DFT results

## GaAlMgS<sub>2</sub>Se<sub>2</sub> (P1)
r2SCAN meta-GGA results
ΔE<sub>mix</sub> vs. P1 MgGa<sub>2</sub>S<sub>2</sub>Se<sub>2</sub> and P1 MgAl<sub>2</sub>S<sub>2</sub>Se<sub>2</sub>: 1.229 meV/atom

## Ga<sub>3</sub>AlMg<sub>2</sub>S<sub>4</sub>Se<sub>4</sub> (P1)
r2SCAN meta-GGA results
ΔE<sub>mix</sub> vs. P1 MgGa<sub>2</sub>S<sub>2</sub>Se<sub>2</sub> and P1 MgAl<sub>2</sub>S<sub>2</sub>Se<sub>2</sub>: 0.660 meV/atom